Calculated properties

* ordered Sn0.5Si2.5C in No. 8, (001)-plane biaxial strain: +1.5%: PBE computed E_gap 0.00 eV
* In2AlN3 in No. 186: PBE0@PBE computed E_gap 2.10 eV